eta-AuSn4 [No. 68] by PET-MAD (a learned potential that was trained on r2SCAN), at its own relaxed structure and not DFT's → heat of formation 0.03 eV/atom; vs experiment: AuSn4 (η, Aea2): formation enthalpy = -38.7 kJ/mol (273 K)